Q: What does r2SCAN+rVV10 give for NbSbF10 (space group P-1)?
A: The C45 is 0.7 GPa, the C46 is -1.7 GPa and the C56 is -1.1 GPa.

Q: What does r2SCAN+U give for CaNi2(P2O7)2 (space group P1)?
A: The C11 is 163 GPa, the C12 is 47.3 GPa, the C13 is 37.5 GPa, the C22 is 83.7 GPa, the C23 is 38.0 GPa and the C33 is 156 GPa.

Q: What does r2SCAN meta-GGA give for BaZnGa3 (space group I4mm)?
A: The C11 is 84.8 GPa, the C12 is 30.4 GPa, the C13 is 40.5 GPa, the C33 is 86.5 GPa, the C44 is 41.6 GPa and the C66 is 33.9 GPa.

Q: What does r2SCAN+U give for RbVF3 (space group Pm-3m)?
A: The C11 is 159 GPa, the C12 is 33.4 GPa and the C44 is 30.8 GPa.

Q: What does r2SCAN meta-GGA give for CuPdMg₄La₂ (space group Amm2, No. 38)?
A: The C44 is 27.0 GPa, the C55 is 30.2 GPa and the C66 is 48.3 GPa.

Q: What does r2SCAN meta-GGA give for CrAuS₄ (space group P2/m, No. 10)?
A: The C46 is -11.0 GPa.

Task: estimate the r2SCAN meta-GGA result for W3Al4Ge2 (space group C2).
Answer: C11 361 GPa, C12 85.4 GPa, C13 93.8 GPa, C22 351 GPa, C23 78.9 GPa and C33 430 GPa

Q: What does r2SCAN+rVV10 give for Sn₂ZnBaF₈ (space group P1̄, No. 2)?
A: The C24 is 3.1 GPa, the C25 is 3.8 GPa, the C26 is 0.7 GPa, the C34 is -3.6 GPa, the C35 is 9.5 GPa and the C36 is -5.0 GPa.

Q: What does r2SCAN+rVV10 give for C₄H₁₄Br₄N₂Sn (space group P2₁/c, No. 14)?
A: The C46 is 0.5 GPa.

Task: estimate the r2SCAN meta-GGA result for Ca₇Sr (space group Fm3̄m, No. 225).
Answer: C11 20.9 GPa, C12 14.7 GPa and C44 14.5 GPa

Q: What does r2SCAN meta-GGA give for ZnMnLa₂C (space group P4/mmm, No. 123)?
A: The C11 is 156 GPa, the C12 is 24.7 GPa, the C13 is 28.6 GPa, the C33 is 154 GPa, the C44 is 37.3 GPa and the C66 is 21.8 GPa.

Task: estimate the r2SCAN meta-GGA result for potassium tetrafluoridobromate(III) (space group I4/mcm, No. 140).
Answer: C11 30.1 GPa, C12 21.4 GPa, C13 20.1 GPa, C33 37.9 GPa, C44 11.0 GPa and C66 12.8 GPa

Task: estimate the r2SCAN+rVV10 result for C₁₆H₆Cu₂N₁₆ (space group P2₁/c, No. 14).
Answer: C46 -0.2 GPa

Task: estimate the r2SCAN meta-GGA result for MgH4C4O6 (space group C2/c).
Answer: C44 23.8 GPa, C55 24.6 GPa, C66 25.9 GPa, C15 -13.8 GPa, C25 -15.2 GPa and C35 -4.7 GPa

Q: What does r2SCAN meta-GGA give for In₉YCa₂ (space group P4/mmm, No. 123)?
A: The C11 is 77.6 GPa, the C12 is 33.1 GPa, the C13 is 32.0 GPa, the C33 is 77.4 GPa, the C44 is 29.4 GPa and the C66 is 28.7 GPa.

Task: estimate the r2SCAN meta-GGA result for MgSc₂Sb₂ (space group P4/mbm, No. 127).
Answer: C11 107 GPa, C12 43.8 GPa, C13 46.1 GPa, C33 136 GPa, C44 41.4 GPa and C66 42.0 GPa

Q: What does r2SCAN+U give for V₅Ba₅O₁₄ (space group C2/m, No. 12)?
A: The C46 is -9.5 GPa.

Q: What does r2SCAN meta-GGA give for Rh₃YSi₂ (space group P6/mmm, No. 191)?
A: The C11 is 328 GPa, the C12 is 86.3 GPa, the C13 is 129 GPa, the C33 is 389 GPa and the C44 is 99.4 GPa.

Task: estimate the r2SCAN meta-GGA result for YAgOSe (space group P4/nmm).
Answer: C11 164 GPa, C12 63.4 GPa, C13 50.8 GPa, C33 112 GPa, C44 25.9 GPa and C66 59.8 GPa

Q: What does r2SCAN+rVV10 give for Bi₃SbTe₆ (space group P2₁/m, No. 11)?
A: The C44 is 2.8 GPa, the C55 is 11.1 GPa, the C66 is 19.2 GPa, the C15 is 4.1 GPa, the C25 is 5.0 GPa and the C35 is -3.7 GPa.

Task: estimate the r2SCAN meta-GGA result for KMgH9C2O10 (space group P-1).
Answer: C44 27.7 GPa, C55 22.1 GPa, C66 20.1 GPa, C14 -3.8 GPa, C15 6.4 GPa and C16 -0.2 GPa

Task: estimate the r2SCAN meta-GGA result for Cu₃GeSeS₃ (space group Cm, No. 8).
Answer: C46 -0.1 GPa

Q: What does r2SCAN meta-GGA give for Cr₄Mo (space group I4/m, No. 87)?
A: The C11 is 296 GPa, the C12 is 62.4 GPa, the C13 is 24.4 GPa, the C33 is 305 GPa, the C44 is 95.0 GPa and the C66 is 129 GPa.

Q: What does r2SCAN meta-GGA give for Ca3Au4In4 (space group Immm)?
A: The C11 is 92.8 GPa, the C12 is 63.2 GPa, the C13 is 48.5 GPa, the C22 is 88.7 GPa, the C23 is 54.3 GPa and the C33 is 111 GPa.

Task: estimate the r2SCAN meta-GGA result for Hf2Ta4C3P3 (space group C2/c).
Answer: C44 205 GPa, C55 205 GPa, C66 134 GPa, C15 -0.8 GPa, C25 -0.6 GPa and C35 0.0 GPa

Task: estimate the r2SCAN meta-GGA result for SnCd₂K₄Ge (space group Amm2, No. 38).
Answer: C44 5.3 GPa, C55 17.2 GPa and C66 6.5 GPa

Q: What does r2SCAN meta-GGA give for Mn₂Ca₉N₈ (space group Cm, No. 8)?
A: The C46 is 2.2 GPa.

Task: estimate the r2SCAN+rVV10 result for CdCON₂H₄Cl₂ (space group P1̄, No. 2).
Answer: C11 38.5 GPa, C12 14.5 GPa, C13 13.6 GPa, C22 50.1 GPa, C23 19.5 GPa and C33 33.4 GPa

Task: estimate the r2SCAN+rVV10 result for CoTb₇I₁₂ (space group R3̄, No. 148).
Answer: C11 45.1 GPa, C12 13.3 GPa, C13 11.0 GPa, C33 37.1 GPa, C44 13.8 GPa and C14 2.9 GPa

Task: estimate the r2SCAN+rVV10 result for AgSb2F12 (space group P-1).
Answer: C44 11.3 GPa, C55 17.3 GPa, C66 5.3 GPa, C14 -3.2 GPa, C15 -1.5 GPa and C16 -0.1 GPa

Q: What does r2SCAN meta-GGA give for InPd₂Eu₂ (space group C2/c, No. 15)?
A: The C11 is 91.9 GPa, the C12 is 43.0 GPa, the C13 is 52.7 GPa, the C22 is 89.9 GPa, the C23 is 48.3 GPa and the C33 is 96.9 GPa.

Task: estimate the r2SCAN meta-GGA result for NiCaSi (space group P2₁/c, No. 14).
Answer: C11 107 GPa, C12 19.6 GPa, C13 39.6 GPa, C22 89.9 GPa, C23 58.7 GPa and C33 120 GPa